Calculated properties

Cu at the (20-21)[1-210] symmetric tilt grain boundary in hcp Ru, substituting on the most compressed Ru site, one solute atom per 0.72 nm²
functional: r2SCAN
remark: this method missed its lab check
E_seg relative to a substitutional site in bulk Ru (negative if bound): -0.35 eV